[HSE06 hybrid DFT] Ta3W5 in R32 (remark: doubtful: it includes the strain energy of another functional's geometry): ΔE_mix vs. Pm3̄n W and Pm3̄n Ta = -29.97 meV atom⁻¹
[WC] Ta₇W in P4̄m2, no. 115 (remark: doubtful: it includes the strain energy of another functional's geometry): ΔE_mix vs. Pm3̄n W and Pm3̄n Ta = 6.577 meV atom⁻¹